{"compound": "Mg₃HgCl₈", "space_group": "R3̄m, no. 166", "method": "r2SCAN+rVV10", "ΔHf [eV/atom]": -1.9}
{"compound": "CaIn₅Bi₂", "space_group": "Pbam, no. 55", "method": "r2SCAN+rVV10", "imaginary part of the interband dielectric function at 0.5 eV": 157, "imaginary part of the interband dielectric function at 0.75 eV": 118, "imaginary part of the interband dielectric function at 1 eV": 78, "imaginary part of the interband dielectric function at 1.25 eV": 54, "imaginary part of the interband dielectric function at 1.5 eV": 44, "imaginary part of the interband dielectric function at 2 eV": 27}
{"compound": "AgCuAsO₄", "space_group": "I4̄, no. 82", "method": "r2SCAN meta-GGA", "ΔHf [eV/atom]": -0.9}
{"compound": "VRh₃Pt₂", "space_group": "Cmmm, no. 65", "method": "r2SCAN meta-GGA", "V/N [Å³ per atom]": 14}
{"compound": "2H-copper scandium oxide", "method": "r2SCAN meta-GGA", "energy separation ΔE to the next valence band [eV]": 0.00}
{"compound": "Ca₂C₃", "space_group": "Fdd2, no. 43", "method": "r2SCAN meta-GGA", "C 2p electron count per atom (filled states)": 3.6, "band center ε_2p − E_VBM of occupied C states [eV]": -3.76}
{"compound": "Ba₄GdMn₃O₁₂", "space_group": "R3̄m, no. 166", "method": "r2SCAN+U", "gadolinium electric field gradient (Vzz) [×10²¹ V/m²]": -0.41, "electric field gradient asymmetry η at the gadolinium nucleus": 0.00, "abs(CQ) for Gd [MHz]": 12.6, "Gd NQR frequency ν_NQR (highest line) [MHz]": 6.29}
{"compound": "Ca₆Pt₅", "space_group": "Immm, no. 71", "method": "r2SCAN meta-GGA", "abs. cross section per particle volume (small sphere in water, 400–700 nm) [μm²/μm³]": 31, "abs. cross section per particle volume (small sphere in water, 700–1350 nm) [μm²/μm³]": 4.9}